First-principles data

Task: estimate the a dielectric-dependent hybrid + spin-orbit coupling result for K0.5Na0.5Ta0.75Nb0.25O3/Ba0.5Pb0.5TiO3 on SrTiO3(001) (remark: this method failed a lab check: barrier for electrons).
Answer: conduction band offset (second layer relative to the first layer) -0.048 eV

Q: What does r²SCAN give for a film of largely disordered Tl3Sr on a-Al2O3, with 2 O/nm² at the interface (remark: a learned potential made the glass; this method failed its lab check)?
A: The effective work function (EWF) is 3.998 eV.